crystal & symmetry & system & functional & result \\
\hline
LaTlI & - & sheet & mBEEF & E_vac − E_VBM 4.32 eV \\
monoclinic Nb6Mo & C2/m, #12 & (100) surface, 10.2 Å thin film & r2SCAN & electron work function 3.94 eV \\